At the r2SCAN meta-GGA level, RhAu3Zn7 (Cmcm) shows a density of states at the Fermi level with spin-orbit coupling of 0.28 per eV per atom.
At the r2SCAN meta-GGA level, SrC2 (Immm) shows a hole effective mass along [010] of 0.56 m0, a hole effective mass along the a axis of 1.8 m0 and a hole effective mass along c of 17 m0.
At the r2SCAN meta-GGA level, Y4NiSeS2 (P2/m) shows an average volume per atom of 22.2 Å³ per atom.
According to r2SCAN meta-GGA, BaAu4In2 (I4/mcm) has an imaginary part of the dielectric constant due to interband transitions at 0.5 eV of 46, an imaginary part of the dielectric constant due to interband transitions at 0.75 eV of 26, an imaginary part of the dielectric constant due to interband transitions at 1 eV of 14, an imaginary part of the dielectric constant due to interband transitions at 1.25 eV of 17, an imaginary part of the dielectric constant due to interband transitions at 1.5 eV of 19 and an imaginary part of the dielectric constant due to interband transitions at 2 eV of 21.
At the HSE06 hybrid DFT level, Rb2CoBeH6 (P-3m1) shows a calculated bandgap energy of 0.00 eV.
At the r2SCAN meta-GGA level, GdRh3Si2 (P6/mmm) shows a ⟨V_Bader⟩(Gd) of 17.0 Å3, a ⟨V_Bader⟩(Rh) of 18.5 Å3 and a ⟨V_Bader⟩(Si) of 11.7 Å3.
According to r2SCAN meta-GGA, ZnTiNb2O8 (P2) has an effective electron mass at 6° to the a* axis of 1.4 m0, an electron effective mass me* at 6° from c of 9.2 m0 and an electron m* (∥ b) of 31 m0.
At the r²SCAN+U+rVV10 level, CsMgTiI6 (C2) shows an electron band mass of 7.30 m0.